When V5MnFe4 (P4/mmm) is calculated with DFT-PBEsol, the formation energy is -0.20 eV/atom. When K2Li2HfTe4 (C2/m) is calculated with HISS (remark: doubtful), the electron effective mass is 0.38 m_e. When CrCoGe (P63/mmc) is calculated with WC, the density of states within about 0.2 eV of the Fermi level is 0.919 states/eV per atom, the spin polarisation near the Fermi level is 23.96 % and the largest spin moment on one atom is 1.688 μB. We ran DFT (LDA) on CoPtPdSi3 (P4mm) (under 15 GPa) and found that its density of states within about 0.2 eV of the Fermi level is 0.471 states/eV per atom. We ran WC on Pb2GeSe4 (P21/m) and found that its calculated band gap is 0.74 eV. Experimentally, Pb2GeSe4 (α, monoclinic) has a band gap of 1.42 eV. We ran rMS-RPBEl on Ru2Ge (P63/mmc) (remark: doubtful: it includes the strain energy of another functional's geometry) and found that its formation energy is 0.05 eV/atom. We ran DFT (LDA) on bcc elemental tin (under 3 GPa) and found that its density of states within about 0.2 eV of the Fermi level is 0.564 states/eV per atom and its mean Fermi velocity is 15.02 10⁵ m/s. We ran DFT-PBEsol on CuGaSi2O6 (R3) ((0001) biaxial strain, ε = -2%) and found that its volume is 8.7 Å³/atom.